First-principles data

- Te0.49S0.29As0.22 glass: r²SCAN with HSE06's shift (remark: a learned potential made the glass) refractive index at a wavelength of 1550 nm 3.801
- Si0.59B0.31P0.1O1.9 glass: r²SCAN (remark: a learned potential made the glass) static relative permittivity 3.73
- Si0.37Y0.36Al0.27O1.69 glass: HSE06 (remark: a learned potential made the glass) calculated band gap including tail states 5.51 eV
- Mo0.54B0.4P0.06 glass: r²SCAN (remark: a learned potential made the glass) mass density (ρ) 8.185 g/cm^3, mean nearest-neighbour bond distance 2.538 Å, E_form -0.133 eV per atom
- S0.45Ge0.36As0.19 glass: HSE06 (remark: a learned potential made the glass) calculated band gap (tail states excluded) 2.16 eV
- S0.4Ge0.34As0.19Sb0.07 glass: a learned potential mass density (ρ) 3.894 g/cm^3, number density (ρ_N) 38.90 atoms/nm³, mean coordination number ⟨r⟩ 2.942
- Hf0.5Ti0.39La0.11O1.94 glass: r²SCAN (remark: a learned potential made the glass) static relative permittivity 24.5
- Si0.78Sr0.12Al0.1Ox glass: r²SCAN with HSE06's shift (remark: a learned potential made the glass) calculated Tauc optical gap 6.83 eV, refractive index at a wavelength of 633 nm 1.523
- amorphous Si71Al29 oxynitride with 40% N: r²SCAN+rVV10 (remark: a learned potential made the glass) mass density (ρ) 2.803 g/cm^3, Young modulus 154 GPa, average number of nearest neighbors per cation 4.07, mean nearest-neighbour bond distance 1.729 Å, E_form -2.17 eV per atom
- As0.5Te0.43Sn0.07 glass: r²SCAN with HSE06's shift (remark: a learned potential made the glass; this method failed a lab check: Tauc gap, between like materials) calculated Tauc optical gap 0.568 eV
- silicon-carbon glass (11 at.% Si and 89 at.% C, 3.115 g/cc): r²SCAN+rVV10 (remark: a learned potential made the glass) Young modulus 544 GPa, mean coordination 3.80, mean nearest-neighbour bond distance 1.627 Å, E_form 0.592 eV per atom, pressure (−Tr(σ)/3) 6.1 GPa
- H0.48C0.26Si0.16O0.1 glass (2.254 g/cc): r²SCAN (remark: a learned potential made the glass) static relative permittivity 5.29
- amorphous Zn50Si20W20Mg10 oxide: r²SCAN with HSE06's shift (remark: a learned potential made the glass) calculated Tauc optical gap 4.28 eV, refractive index at a wavelength of 633 nm 1.859
- silicon aluminum oxynitride glass (Si0.9Al0.1O1.418N0.355): r²SCAN (remark: a learned potential made the glass) static relative permittivity 5.12
- Si0.36C0.27H0.27O0.1 glass (2.453 g/cc): r²SCAN with HSE06's shift (remark: a learned potential made the glass; this method failed a lab check: refractive index) refractive index at a wavelength of 633 nm 2.226
- C0.65B0.22N0.13 glass (2.769 g/cc): r²SCAN+rVV10 (remark: a learned potential made the glass) Young modulus 446 GPa, mean coordination 3.45, mean nearest-neighbour bond distance 1.517 Å, E_form 0.250 eV per atom, pressure (−Tr(σ)/3) 5.2 GPa
- As0.5Te0.45Sn0.05 glass: r²SCAN with HSE06's shift (remark: a learned potential made the glass; this method failed a lab check: Tauc gap, between like materials) calculated Tauc optical gap 0.557 eV
- silicon-boron-carbon-nitrogen glass (24 at.% Si, 10 at.% B, 52 at.% C and 14 at.% N, 2.998 g/cc): r²SCAN with HSE06's shift (remark: a learned potential made the glass; this method failed a lab check: refractive index) refractive index at a wavelength of 633 nm 2.969
- SiGeOx glass (Si:Ge = 85:15): r²SCAN+rVV10 (remark: a learned potential made the glass) mass density (ρ) 2.479 g/cm^3, Young modulus 63.4 GPa, average number of nearest neighbors per cation 4.03, mean nearest-neighbour bond distance 1.640 Å, E_form -2.77 eV per atom
- boron silicon oxynitride glass (B0.54Si0.46O0.995N0.49): r²SCAN with HSE06's shift (remark: a learned potential made the glass) calculated Tauc optical gap 5.14 eV, refractive index at a wavelength of 633 nm 1.604
- glassy Ni0.55Co0.34Ta0.11: r²SCAN (remark: a learned potential made the glass) mass density (ρ) 10.41 g/cm^3, mean coordination 12.2, mean nearest-neighbour bond distance 2.526 Å, E_form 0.0311 eV per atom
- As0.41Te0.3Sb0.2Se0.09 glass: r²SCAN with HSE06's shift (remark: a learned potential made the glass; this method failed a lab check: Tauc gap, between like materials) calculated Tauc optical gap 0.646 eV
- glassy Zr0.52Cu0.28Al0.15Ti0.05: r²SCAN (remark: a learned potential made the glass) mass density (ρ) 6.396 g/cm^3, mean coordination 12.2, mean nearest-neighbour bond distance 2.967 Å, E_form -0.127 eV per atom
- silicon yttrium aluminum oxynitride glass (Si0.72Y0.23Al0.05O0.383N0.985): r²SCAN with HSE06's shift (remark: a learned potential made the glass) calculated Tauc optical gap 4.44 eV, refractive index at a wavelength of 633 nm 2.019
- amorphous Si38S33Se29: r²SCAN+rVV10 (remark: a learned potential made the glass) mass density (ρ) 2.481 g/cm^3, Young modulus 16.8 GPa, mean coordination 2.76, mean nearest-neighbour bond distance 2.224 Å, E_form -0.467 eV per atom
- amorphous Ge16Sb9Se75: r²SCAN (remark: a learned potential made the glass) static relative permittivity 10.9
- Ta0.8Al0.12Nb0.08Ox glass: r²SCAN with HSE06's shift (remark: a learned potential made the glass) calculated Tauc optical gap 4.61 eV, refractive index at a wavelength of 633 nm 2.061
- silicon oxynitride glass (SiO1.53N0.313): r²SCAN with HSE06's shift (remark: a learned potential made the glass) calculated Tauc optical gap 6.05 eV, refractive index at a wavelength of 633 nm 1.552
- amorphous Si53.5Al40.5Ti6 oxide: a learned potential mass density (ρ) 2.430 g/cm^3, number density (ρ_N) 71.10 atoms/nm³, coordination number averaged over all cations 4.146
- Se0.58S0.37Si0.05 glass: r²SCAN (remark: a learned potential made the glass) static relative permittivity 6.19
- Hf0.78Lu0.22Ox glass: r²SCAN with HSE06's shift (remark: a learned potential made the glass) calculated Tauc optical gap 5.46 eV, refractive index at a wavelength of 633 nm 2.051
- Ti0.92Pb0.08Ox glass: r²SCAN+rVV10 (remark: a learned potential made the glass) mass density (ρ) 4.404 g/cm^3, Young modulus 105 GPa, average number of nearest neighbors per cation 5.74, mean nearest-neighbour bond distance 1.996 Å, E_form -3.20 eV per atom